PBEsol on HSE06 geometries gives the K_Al defect in wurtzite AlN (charge -1, spin 1/2, about Cs symmetry, nucleus: Al with 4 N at 1.87 to 1.90 Å, 4.48 Å from the atom with the most spin, mean of 2 alike) (remark: the isotropic part lacks core polarization) an isotropic hyperfine parameter a for ²⁷Al of 1.60 MHz and a ²⁷Al anisotropic hyperfine constant b (A∥ = a + 2b) of 1.69 MHz.